Q: What does PBEsol+DMFT give for Sc2FeGa4Sn2 in I4/mmm?
A: The maximum long-time d-shell magnetic moment in the paramagnetic phase is 0.188 μ_B, the largest instantaneous d-shell magnetic moment is 1.725 μ_B and the quasi-particle mass in units of the bare band mass is 1.161.